First-principles data

## hexagonal ordered Hf0.5Zr0.5N in P-6m2
PET-MAD-S 1.6 (machine-learned potential) results
G_VRH: 172.8 GPa
Hill-averaged Young's modulus: 412.4 GPa
stiffness matrix element C11: 463.9 GPa
stiffness matrix element C12: 87.05 GPa
stiffness matrix element C13: 101.0 GPa
stiffness matrix element C33: 517.4 GPa

## tetragonal TaNi2 in I4/mmm
WC results
mean density of states in a window of roughly ±0.2 eV centred on E_F: 0.441 states/eV per atom
mean carrier speed at the Fermi energy: 4.170 10⁵ m/s

## orthorhombic TiVSi4 in F222, -1% isotropic strain within the (100) plane
DFT (PBE) results
atomic volume: 13.3 Å3/atom

## monoclinic ordered Hf0.25Ti0.75O2 in Pm
DFT (PBE) results
a-axis lattice constant: 6.092 Å
b: 3.836 Å
unit-cell edge length c: 9.203 Å
mass density: 3.476 g cm⁻³
mean distance to the closest neighbouring atom: 1.869 Å
β (conventional cell): 90.75 °